Simulation summary

crystal  space group  functional  mean atomic volume [Å3/atom]
LaNbS4  P2/c  PET-MAD-S 1.6 (machine-learned potential)  23.6